{"compound": "alpha-osmium tetraphosphide(010) surface", "space_group": "P2_1/c", "system": "14.0 Å thick film", "method": "PBEsol", "ionization potential (IP) [eV]": 5.37}
{"compound": "Y3Ag2Al7", "space_group": "C2/m", "system": "Ga_Al defect (6-fold site), substitution level 1/21", "method": "PBEsol", "energy of substitution [eV]": -0.12}
{"compound": "Zr3W3Al2C4", "space_group": "P3m1", "method": "HSE03", "N(E) within ~0.4 eV of EF [states/eV per atom]": 0.359}
{"compound": "Zr4AlC2Sb", "space_group": "P-6m2", "system": "(11-20) surface, 6.7 Å film", "method": "PBEsol", "N(E) within ~0.2 eV of EF [states/eV per atom]": 0.651}
{"compound": "Ta3W2N5", "space_group": "P-6m2", "system": "neutral v_Ta defect (site 1 of 2), simulation box of 40 atoms", "method": "PBEsol", "N(E) within ~0.4 eV of EF [states/eV per atom]": 0.334}
{"compound": "Hf4SnS3Se7", "space_group": "P3m1", "method": "r2SCAN+D3(BJ)", "lattice parameter a [Å]": 3.724, "cell parameter along the c axis [Å]": 30.62}
{"compound": "Ba2Pd3AgIn4", "space_group": "C222", "system": "Pb substituting for In (site 2 of 3), 1 in 12", "method": "BEEF-vdW", "energy of substitution [eV]": 0.23}
{"compound": "K2TeBr4I2", "space_group": "I4/m", "method": "r2SCAN", "lattice parameter a [Å]": 7.630, "cell parameter along the c axis [Å]": 11.55}
{"compound": "CrZn4(110) surface", "space_group": "I4/m", "system": "4.2 Å thick film", "method": "HSE06", "net magnetization [μ_B/atom]": 0.69}
{"compound": "MgSc2Au4In", "space_group": "R-3m", "system": "(11-20) surface, 9.4 Å film", "method": "AM05", "electron work function [eV]": 3.70}
{"compound": "NiPtBi2", "space_group": "P-3m1", "method": "PET-OMat-S (machine-learned potential)", "remark": "without LO-TO splitting", "highest phonon wavenumber at q = 0 (without LO–TO splitting) [cm-1]": 195}
{"compound": "V7Co(100) surface", "space_group": "I4/mmm", "system": "10.3 Å thick film", "method": "HSE12s", "remark": "doubtful: it includes the strain energy of another functional's geometry", "surface formation energy [J/m²]": 2.96}
{"compound": "ordered Sn0.25Ge0.75Se0.75Te0.25", "space_group": "Pm", "system": "Sb_Ge defect (site 3 of 3), Sb doping level: 8.33%", "method": "r2SCAN+rVV10", "computed largest energy gap near the Fermi level [eV]": 0.532, "computed energy separation between the highest filled and lowest empty states [eV]": 0.000}
{"compound": "Mg2Rh5B4", "space_group": "Fmmm", "method": "HSE06", "E_f [eV per atom]": -0.58}
{"compound": "rhombohedral Ir3Te8", "system": "Se_Te defect (4-fold site), substitution level 1/32", "method": "r2SCAN", "energy of substitution [eV]": 0.23}
{"compound": "Ti5AlSb2", "space_group": "I4/mcm", "method": "r2SCAN", "E_f [eV per atom]": -0.58}